First-principles data

At the PET-MAD-S 1.6 (machine-learned potential) level, Sn2Ge3S2Te3 (space group Cm) shows a volume per atom of 27.3 Å³/atom.
According to HISS, Ca2SnSe2S2 (space group Pbam) has an incompressibility of 54 GPa.
At the DFT-PBEsol level, Zn2SeTe (space group P4/mmm) shows an incompressibility of 72 GPa.
According to DFT (r2SCAN), Ba3NbSn2O9 (space group P-3m1) has a volumetric mass density of 6.714 g/cm³, a mean NN distance of 2.219 Å, an a of 5.905 Å, a c of 7.260 Å and an average distance from the Nb site to its 6 nearest neighbors of 2.004 Å.
At the DFT (r2SCAN) level, monoclinic wolframite-type copper tungstate ((010) biaxial strain, ε = +3%) (remark: not the ground state; doubtful: two programs disagree under PBEsol) shows a strain energy of 12.15 meV per atom and an average in-plane stress (σxx + σyy)/2 (tensile > 0) of 5.685 GPa.
At the PET-OMAD-S (machine-learned potential) level, SnGe3S2Se2 (space group R3m) shows a volume per atom of 21.7 Å³/atom.
At the MS-PBEl level, Sc3AlO (space group P63/mmc) shows a formation energy per atom of -1.38 eV/atom.
According to DFT-PBEsol, the titanium carbide Ti4C3 (space group I4/mmm) has a formation energy per atom of -0.83 eV/atom.
At the DFT (r2SCAN) level, the mercury aluminum lead chloride HgAl2PbCl4 (space group C2/m) shows a formation energy per atom of -0.89 eV/atom.
At the DFT (r2SCAN) level, the rubidium platinum selenide Rb2PtSe2 (space group Immm) (lattice fixed to that of Rb2PtS2) (remark: without LO-TO splitting) shows a highest Γ-point phonon frequency of 239 cm^-1.
According to r2SCAN+SOC, the magnesium mercury selenide MgHgSe2 (space group P-4m2) ((001) in-plane biaxial strain of +3.6%, no out-of-plane cell relaxation) has a strain energy of 22.38 meV per atom and an average in-plane stress (σxx + σyy)/2 (tensile > 0) of 3.366 GPa.
According to DFT-PBEsol, KTaO3 (space group Pm-3m) (remark: without LO-TO splitting) has a highest Γ-point phonon frequency of 533 cm^-1. Measurements on it find a highest zone-centre phonon of 838 cm⁻¹ (cubic perovskite, 232 K, infrared reflectance).